DFT results

- CsAlTe2 [C2]: PBEsol density 3.771 g/cm³, mean distance to the nearest neighbour 2.903 Å, lattice constant a 13.70 Å, lattice constant b 8.049 Å, lattice constant c 6.677 Å, β of the conventional cell 96.87 °
- TiZrMoIr [F$\bar{4}$3m]: PBEsol volume 16 Å³ per atom
- InB3As2Sb2 [R3m]: LAK density of states within about 0.2 eV of the Fermi level 0.030 states/eV per atom
- Cd$_2$Sn$_2$AsSb$_3$ [C2]: GAM calculated band gap 0.0 eV
- ZrSn$_2$Ga [I4/mmm]: HSE06 elastic constant C44 21.31 GPa
- BaCaS$_4$ [P2/c]: PBEsol hole mass (harmonic mean over directions) 0.646 m_e, shear modulus (Hill average) 16.51 GPa, Young's modulus (Hill average) 43.88 GPa, highest zone-centre vibration of the computed cell 453.0 cm⁻¹, Poisson's ratio (Hill average) 0.329, longitudinal speed of sound in a polycrystal 4.408 km/s
- K3AgBr2 [I4/mmm]: HSE06 energy of formation -1.2 eV per atom
- CdHg$_2$Te$_3$ [P3m1]: HSE06 calculated band gap 0.3 eV
- TaNb$_2$S$_2$Se$_4$ [P3m1]: r2SCAN+rVV10 density 6.483 g/cm³, mean distance to the nearest neighbour 2.544 Å, lattice constant a 3.448 Å, lattice constant c 18.58 Å, mean distance from the Nb site to its 6 nearest neighbours 2.569 Å
- MoNbNi [Ima2]: SevenNet-0 (machine-learned potential) shear modulus (Hill average) 43.55 GPa, Young's modulus (Hill average) 122.9 GPa, Poisson's ratio (Hill average) 0.411, longitudinal speed of sound in a polycrystal 5.612 km/s, transverse speed of sound in a polycrystal 2.183 km/s, elastic Debye temperature 298.8 K
- SrYCuS$_3$ [Cmcm]: r2SCAN energy of formation -2.0 eV per atom
- Ti$_2$Mo$_3$WC$_3$ [P3m1]: PET-OMAD-S (machine-learned potential) elastic constant C44 44.35 GPa, Poisson's ratio (Hill average) 0.343, longitudinal speed of sound in a polycrystal 6.119 km/s, transverse speed of sound in a polycrystal 2.993 km/s, elastic Debye temperature 434.0 K